DFT results

Measurements on AlCa3 (amorphous) find a density of 1.8 g/cm³. At the DFT (r2SCAN) level, AlCa3 in Pnma shows a shear modulus of 14.4 GPa, a Young's modulus of 36.3 GPa, a Poisson ratio of 0.26, a density of 1.75 g/cm³, a hydrostatic bulk modulus of 23.3 GPa and a universal anisotropy index of 1.6.